Simulation summary

formula, symmetry, functional, heat of formation [eV/atom]
CdZnPb2Sb4, I-4, r2SCAN+rVV10, 0.04